DFT results

* gaseous CH2NHMe, name: methylaminomethyl radical: ωB97M-V//ωB97X-D3(BJ) positive-ion energy change on relaxing from the neutral's geometry -0.89 eV
* gaseous VOF2, name: difluorooxovanadium: ωB97M-V//ωB97X-D3(BJ) positive-ion energy change on relaxing from the neutral's geometry -0.47 eV, anion energy change on optimisation from the neutral molecule's geometry -0.46 eV
* gaseous PdCp(OH), name: (cyclopentadienyl)(hydroxo)palladium: ωB97M-V//ωB97X-D3(BJ) (remark: a ground state's spin is unsure) positive-ion energy change on relaxing from the neutral's geometry -0.40 eV, anion energy change on optimisation from the neutral molecule's geometry -0.50 eV
* gaseous AlF(OH)2, name: fluorodihydroxoaluminium: ωB97M-V//ωB97X-D3(BJ) positive-ion energy change on relaxing from the neutral's geometry -0.79 eV
* gaseous GeMe(OH)2, name: dihydroxo(methyl)germanium: ωB97M-V//ωB97X-D3(BJ) positive-ion energy change on relaxing from the neutral's geometry -1.23 eV, anion energy change on optimisation from the neutral molecule's geometry -0.75 eV
* gaseous PO, name: phosphorus monoxide: ωB97M-V//ωB97X-D3(BJ) positive-ion energy change on relaxing from the neutral's geometry -0.12 eV, anion energy change on optimisation from the neutral molecule's geometry -0.09 eV
* gaseous MeSO3H, name: methanesulfonic acid: ωB97M-V//ωB97X-D3(BJ) positive-ion energy change on relaxing from the neutral's geometry -0.80 eV
* gaseous RhBr2, name: rhodium dibromide: ωB97M-V//ωB97X-D3(BJ) (remark: a ground state's spin is unsure) positive-ion energy change on relaxing from the neutral's geometry -0.21 eV
* gaseous ZnEt(NHMe), name: ethyl(methylamido)zinc: ωB97M-V//ωB97X-D3(BJ) positive-ion energy change on relaxing from the neutral's geometry -0.22 eV
* gaseous GeH3(NH2), name: aminogermane: ωB97M-V//ωB97X-D3(BJ) positive-ion energy change on relaxing from the neutral's geometry -0.69 eV
* gaseous Sb(OMe)3, name: trimethoxoantimony: ωB97M-V//ωB97X-D3(BJ) positive-ion energy change on relaxing from the neutral's geometry -0.61 eV
* gaseous Mo(iPrCp)2H, name: hydridobis(isopropylcyclopentadienyl)molybdenum: ωB97M-V//ωB97X-D3(BJ) (remark: a ground state's spin is unsure) energy change on relaxation and rearrangement of the cation after vertical ionization -0.20 eV
* gaseous SnCl(OEt), name: chloro(ethoxo)tin: ωB97M-V//ωB97X-D3(BJ) positive-ion energy change on relaxing from the neutral's geometry -0.60 eV, anion energy change on optimisation from the neutral molecule's geometry -0.22 eV
* gaseous SnH3(tBu), name: (tert-butyl)trihydridotin: ωB97M-V//ωB97X-D3(BJ) positive-ion energy change on relaxing from the neutral's geometry -0.94 eV
* gaseous AlH(OMe), name: hydrido(methoxo)aluminium: ωB97M-V//ωB97X-D3(BJ) positive-ion energy change on relaxing from the neutral's geometry -0.94 eV, anion energy change on optimisation from the neutral molecule's geometry -0.36 eV
* gaseous S(OMe)2, name: dimethoxosulfur: ωB97M-V//ωB97X-D3(BJ) positive-ion energy change on relaxing from the neutral's geometry -0.60 eV